DFT results

crystal & space group & case & method & average DOS within approximately ±0.4 eV of the Fermi level [states/eV per atom] \\
\hline
La3Ni4Ga2 & C2/m & Al incorporated on the Ga sublattice (AlGa), 1 in 6 & DFT-LDA & 0.801 \\